Ta3NbSi4 (Pmmm), at 10 gigapascals by r²SCAN => density of states within about 0.2 eV of the Fermi energy 0.364 states/eV per atom
Zn3CdO4 (Cm), (100) biaxial strain, ε = +1% by PBE+D3 => conduction-band effective mass 0.09 m₀